Calculated properties

When monoclinic Ba2CaCdC4O12 (Pm, No. 6) is calculated with r2SCAN meta-GGA, the lowest zone-center optical phonon frequency (negative if imaginary) is 57.25 1/cm, the average ε∞ is 2.835 and the long-wavelength refractive index n∞ averaged over polarisation directions is 1.684.
When triclinic ordered CuGa0.5Al0.5S1.5Se0.5 (P1, No. 1) is calculated with r2SCAN meta-GGA, the lowest zone-center optical phonon frequency (negative if imaginary) is 75.35 1/cm.